Compound, Case, Method, Remark, Result
a 6-atom Co cluster on bare rutile TiO2(110), "lowest form found, unreacted with the surface", r2SCAN+rVV10, "this method missed its lab check; depends on the slab's thickness; the reference is hcp Co, though this method puts fcc lower", energy per atom relative to the bulk metal 1.54 eV
a 3-atom Zn cluster on bare C54-TiSi2(001), "lowest form found, including any reaction with the surface", RPBE, "the same calculation in r2SCAN+rVV10 missed its lab check; it reacts with the surface, and a lower structure may well be missing; the thin slab distorts; the surface is metastable, as it has a lower form", energy per atom relative to the bulk metal 0.16 eV; binding energy per atom against free atoms (positive if bound) 0.58 eV